At the r²SCAN+U level, V(PO4)(OH) (C2/c) shows an electron mass (at 11° from the normal to the ab plane) of 1.6 m_e, an electron mass (at 11° from a) of 2.2 m_e and an electron mass (along b) of 5.4 m_e.

At the r²SCAN+rVV10 level, SbAsF8 (P21/m) shows an electron mass (along c) of 0.41 m_e, an electron mass (normal to the bc plane) of 1.1 m_e and an electron mass (along b) of 2.7 m_e.

According to r2SCAN, Cs2PtPa3O12 (R-3m) has an electron mass (in the ab plane) of 4.0 m_e and an electron mass (along c) of 4.1 m_e.

At the r2SCAN level, Ca3Ti2O7 (Pbcn) shows an electron mass (along c) of 0.62 m_e, an electron mass (along b) of 0.89 m_e and an electron mass (along a) of 26 m_e.